DFT results

r2SCAN+U run on CuSmCaO3Cl (P4/nmm) finished: average Ca Bader charge = 1.60 e, average Sm Bader charge = 2.17 e, average Cu Bader charge = 1.08 e, average O Bader charge = -1.34 e, average Cl Bader charge = -0.82 e
r2SCAN + spin-orbit coupling run on C11H10O4 (P-1) finished: hole-band spin splitting = 0.00 meV, spin-splitting coefficient α_VB = 0.00 eV Å, conduction-band spin splitting = 0.00 meV, spin-splitting parameter α of the conduction band = 0.00 eV Å
r2SCAN+rVV10 run on MgZn2Br6·6H2O (Immm) finished: electron DOS mass m_de = 0.39 m_0, effective conduction band density of states (300 K) = 6.1e+18 per cm³, E_CB2 − E_CB1 = 0.64 eV, hole mass = 3.3 m_0, valence-band density-of-states effective mass = 4.9 m_0, hole effective density of states (Nv) at 300 K = 2.7e+20 per cm³
r2SCAN run on AlBa4SbO8 (Cmmm) finished: bulk elastic modulus = 104 GPa
r2SCAN run on NbW3Fe8 (P3m1) finished: Nb 4d partial density of states at the Fermi level per eV per Nb atom = 0.68, W 5d partial density of states at the Fermi level per eV per W atom = 0.59, Fe 3d partial density of states at the Fermi level per eV per Fe atom = 0.46
r2SCAN run on PtIrZr4 (P4/mcc) finished: N(E_F) with SOC = 1.11 per eV per atom, atomisation energy per atom including spin-orbit effects = 6.42 eV per atom
r2SCAN run on Mo4GaSiC2 (P-6m2) finished: average Mo Bader charge = 0.90 e, average Ga Bader charge = -0.26 e, average Si Bader charge = -0.38 e, average C Bader charge = -1.47 e
r2SCAN+U+rVV10 run on CrInTl2Br6 (P2_1/c) finished: magnetization M = 0.00 μB per atom
r2SCAN run on Ga2ZnMn3 (P4/mmm) finished: real part of the relative permittivity at 633 nm = 3.7, ε_2 at 633 nm = 17
r2SCAN+rVV10 run on SrCa3Ni (P-1) finished: rigidity modulus = 9.0 GPa, E-modulus = 23.5 GPa, lateral contraction ratio ν = 0.30, ρ = 2.47 g/cc, bulk modulus B = 19.3 GPa, universal elastic anisotropy index = 2.8
r2SCAN run on La2ZrIrP2O2 (P-4m2) finished: reflectivity at 450 nm = 34 %, reflectivity at 550 nm = 26 %, reflectivity at 633 nm = 27 %, reflectivity at 650 nm = 28 %
r2SCAN shifted to the HSE06 gap run on Fr3(B12H12)I (R-3m) finished: E_onset (direct absorption, α = 1/μm) = 5.35 eV, calculated onset energy in excess of the band gap E_g = 0.07 eV, E_onset (direct absorption, α = 10/μm) = 6.31 eV, linear absorption coefficient (direct transitions, 589 nm) = 0.00 per μm, ideal solar cell efficiency for a 0.5 μm thick absorber with direct absorption only = 0.0 %
r2SCAN+rVV10 run on ZnMn2Te4 (Fd-3m) finished: saturation magnetization = 0.50 T, spin polarization at the Fermi level = 99 %
r2SCAN run on CrAgO3F (C2/m) finished: electron effective mass along a direction 4° from [001] = 2.7 m_0, effective mass of electrons along the crystallographic b axis = 6.9 m_0, electron effective mass at 4° from the normal to the bc plane = 10 m_0
r2SCAN run on YMnFe4 (F-43m) finished: 4d orbital population per Y atom (occupied states) = 2.6, Y 4d-band center vs. E_F (occupied states) = -2.01 eV, 3d orbital population per Mn atom (occupied states) = 5.5, Mn 3d-band center vs. E_F (occupied states) = -2.45 eV, 3d orbital population per Fe atom (occupied states) = 6.8, Fe 3d-band center vs. E_F (occupied states) = -2.10 eV
r2SCAN+rVV10 run on Tl2RbBr3 (Immm) finished: avg. Bader vol. (Rb) = 28.7 Å3, avg. Bader vol. (Tl) = 33.7 Å3, avg. Bader vol. (Br) = 42.2 Å3
r2SCAN run on MoHf3C4 (R-3m) finished: average Hf Bader charge = 2.06 e, average Mo Bader charge = 1.48 e, average C Bader charge = -1.92 e
r2SCAN+rVV10 run on Cs3SbAt (C2/m) finished: closest Sb–Sb contact distance = 2.90 angstrom, closest Cs–Cs contact distance = 3.65 angstrom, minimum Cs–Sb interatomic distance = 3.84 angstrom, minimum Cs–At interatomic distance = 3.86 angstrom
r2SCAN+rVV10 run on C8H24FeGe4N2S10 (I-4) finished: volume = 12.7 Å³ per atom
r2SCAN run on gallium fluoride (Cmcm) finished: electron effective mass along [100] = 0.50 m_0, m_e*[001] = 0.52 m_0, effective mass of electrons along the crystallographic b axis = 0.53 m_0
r2SCAN run on HgTiAs2O8 (C2/m) finished: average Hg Bader charge = 1.18 e, average Ti Bader charge = 2.44 e, average As Bader charge = 2.88 e, average O Bader charge = -1.17 e
r2SCAN run on PdAgLiCl6 (P4_2nm) finished: avg. Bader vol. (Li) = 3.9 Å3, avg. Bader vol. (Ag) = 17.4 Å3, avg. Bader vol. (Pd) = 13.1 Å3, avg. Bader vol. (Cl) = 27.7 Å3
r2SCAN run on Sn3Pd4Ca2As (P-4m2) finished: N(E_F) with SOC = 0.46 per eV per atom
r2SCAN run on Hf3Si (I4/mmm) finished: width of the hyperbolic frequency range = 0.00 eV, average interband dielectric loss factor ε″ over the 800–2500 nm band = 44